Computed values

With HSE06 hybrid DFT, we obtain for Al2SiSe [R-3m] a lowest optical phonon at the zone centre (negative if imaginary) of 31.99 cm⁻¹.

Calculations on BiPbAsSe<sub>5</sub> [P-1] with DFT (PBEsol) yield a lowest optical phonon at the zone centre (negative if imaginary) of 24.91 cm⁻¹.